First-principles data

crystal	symmetry	system	method	remark	E_surf [J m-2]
(001) tetragonal Ti₂Cu₃ surface	P4/nmm	-	DFT-PBEsol	-	2.26
(102) tetragonal CaNi₂SnAs surface	I4mm	spin-restricted	DFT-r2SCAN	-	0.84
BaCaGe	Pnma	(001) surface	DFT-r2SCAN	-	0.61
(10-10) trigonal SrIr₂P₂ surface	P3₂21	-	DFT-r2SCAN	may be polar	1.28
(010) orthorhombic KBaPS₄ surface	Pnma	-	DFT-r2SCAN	-	0.26
(110) tetragonal NdPtAl₃ surface	I4mm	-	r2SCAN+rVV10	-	1.70
Sr(OH)2	Pnma	(100) surface	r2SCAN+rVV10	-	0.44
(10-1) monoclinic PbI₂Cl₂ surface	C2/c	-	r2SCAN+rVV10	perhaps lowered by a distortion	0.13